Crystal & Space group & System & Method & Result \\
\hline
PtTe & P63/mmc & - & HISS & minimum optical phonon frequency ω_min at the Γ point (imaginary modes negative) 34.75 cm^-1 \\
BiZn3Ca3As2H3 & R3 & on the lattice of Ca3Zn3BiSb2H3 & DFT-r2SCAN & minimum optical phonon frequency ω_min at the Γ point (imaginary modes negative) 60.39 cm^-1 \\
BeTe & P4/nmm & - & r2SCAN+D3(BJ) & minimum optical phonon frequency ω_min at the Γ point (imaginary modes negative) 72.81 cm^-1; average lattice thermal conductivity at room temperature 18.93 W/(m K); κL (⊥ c, 300 K) 27.59 W/(m K); κph ∥ c at room temperature 1.599 W/(m K); isotropic average of the lattice thermal conductivity tensor at room temperature in the absence of isotopic disorder 20.16 W/(m K) \\
Al2PtNb & P4/mmm & +0.75% uniaxial strain along [001] & DFT-r2SCAN & minimum optical phonon frequency ω_min at the Γ point (imaginary modes negative) 96.43 cm^-1 \\
TiCdCu2S4 & I-42m & -0.5% uniaxial strain along [100] & DFT-PBEsol & minimum optical phonon frequency ω_min at the Γ point (imaginary modes negative) 58.13 cm^-1 \\
Ag5Pt & Cmmm & - & DFT-PBEsol & minimum optical phonon frequency ω_min at the Γ point (imaginary modes negative) 98.64 cm^-1 \\
Cs2GeSeTe & P21/m & - & DFT-PBEsol & minimum optical phonon frequency ω_min at the Γ point (imaginary modes negative) 24.07 cm^-1 \\
B3N2P & I-4m2 & +4.5% uniaxial strain along [100], other dimensions held & GFN1-xTB (tight binding) & minimum optical phonon frequency ω_min at the Γ point (imaginary modes negative) 322.7 cm^-1 \\
Mg2NiSi & P63/mmc & - & DFT-PBEsol & minimum optical phonon frequency ω_min at the Γ point (imaginary modes negative) 117.1 cm^-1 \\
CuCa2O3 & Immm & +2% biaxial strain in the (100) plane & DFT-HSE06 & minimum optical phonon frequency ω_min at the Γ point (imaginary modes negative) 154.0 cm^-1 \\
Al2AsPSe8 & C2 & - & SevenNet-0+D3(BJ) (machine-learned potential) & minimum optical phonon frequency ω_min at the Γ point (imaginary modes negative) 40.82 cm^-1 \\
MnGaO3 & P63/mmc & - & CHGNet 0.3.0 (machine-learned potential) & minimum optical phonon frequency ω_min at the Γ point (imaginary modes negative) -138.7 cm^-1 \\